DFT results

| formula | symmetry | case | functional | remark | surface energy per unit area [J/m2] |
|---|---|---|---|---|---|
| CuZnOS | P3m1 | (11-20) surface, 10.0 Å film | LDA | - | 0.89 |
| (112̄0)-oriented intermetallic Mg₂PdAl surface | P6₃/mmc, hexagonal | 10.9 Å thick | HSE06 | doubtful: it includes the strain energy of another functional's geometry | 1.21 |
| (0001)-oriented intermetallic BaAu₃Bi₃ surface | P6₃/m, hexagonal | 7.2 Å thick | r²SCAN | doubtful: it includes the strain energy of another functional's geometry | 0.32 |
| (100)-oriented ZnIn₂GeN₄ surface | I4̄2m, tetragonal | 11.9 Å thick | r²SCAN+D3(BJ)-ATM | doubtful: it includes the strain energy of another functional's geometry | 2.69 |